DFT results

At the LC-ωPBE-D3(BJ)/SMD//B3LYP-D4 level, the breaking of the silicon-silicon bond in Si(SiH3)F2-SiH3 (a molecular model of silicon) by the HF2⁻ ion in water (plus 2 explicit H2O, etchant conc. 1 M, proceeding associatively) (remark: this method missed its lab check; in ωB97M-V/SMD it lies below a neighboring minimum, so is no barrier from that side) shows a G_rel of the 1st TS (forming Si–F bond, 25 °C, zero at separated reactants) of 22.3 kJ mol⁻¹ and a Gibbs free energy of the third transition state (Si–O bond formation with 3 H transfers) relative to the separated reactants at 25 °C of 68.5 kJ mol⁻¹.